First-principles data

compound  symmetry  theory  remark  net spin moment [μB/atom]
Nb2TaVO8  Cmm2  DFT-PBE  not the ground state  0.27
RuCo3Si4  R3  r2SCAN+rVV10  -  0.16